First-principles data

crystal & space group & case & functional & remark & result \\
\hline
Sr$_{2}$Ti$_{3}$O$_{8}$ & Cmm2 & - & DFT-r2SCAN & - & ρ$_{calc}$ 4.82 g/cc; cohesive energy per atom 6.50 eV per atom \\
Lu$_{2}$Zr$_{3}$O$_{9}$ & P$\bar{1}$ & - & DFT-r2SCAN & - & average volume per atom 12 Å3/atom \\
KCo$_{2}$P$_{2}$ & I4/mmm & - & DFT-r2SCAN & - & ρ(300 K) for 8 nm × 8 nm wire from r2SCAN 23.0 uOhm cm \\
PbTiF$_{6}$ & R$\bar{3}$m & - & DFT-r2SCAN & - & ρ$_{calc}$ 5.79 g/cc; decomposition energy ΔE$_{d}$ (compound minus competing phases) -24 meV per atom; cohesive energy per atom 4.88 eV per atom \\
Cs$_{6}$HgBi$_{2}$ & Fm$\bar{3}$m & - & r2SCAN+rVV10 & - & ρ$_{calc}$ 5.13 g/cc; cohesive energy per atom 1.38 eV per atom; density of states at the Fermi level 1.017 per eV per atom \\
ThRuI & P$\bar{3}$m1 & - & DFT-r2SCAN & the magnetic order is undecided & total magnetic moment per atom 0.0 μB/atom \\
Co$_{2}$CrO$_{6}$ & C2/m & compare: mixture & PBEsol against the same mixture & - & formation energy with respect to competing phases (PBEsol) -17 meV per atom \\
InBO$_{2}$ & P6$_{3}$/m & - & DFT-HSE06 & - & calculated bandgap 2.3 eV \\